{"compound": "EuNi₂Ga", "space_group": "Pnma, no. 62", "method": "PBE+U", "length of lattice vector a [angstrom]": 7.238, "b [angstrom]": 6.387, "cell parameter along the c axis [angstrom]": 6.181}